Computed values

crystal	symmetry	method	width of the transparency window above the lowest plasmon [eV]	photon-energy span of the hyperbolic band [eV]	chroma in the L*a*b* color space	CIE L*	a* (+ red, − green)	color coordinate b*
monoclinic indium zirconium telluride (InZr2Te4)	P2/m	r2SCAN	0.00	0.19	9	59	9	-1
Ni2InO4	Fd-3m	r2SCAN	0.22	0.00	15	44	5	-14
tetragonal lanthanum tantalum nitride (La4TaN5)	I4	r2SCAN	0.00	0.00	10	47.7	-1	-10
MnPtSb	F-43m	r2SCAN	0.00	0.00	10	64	-5	-8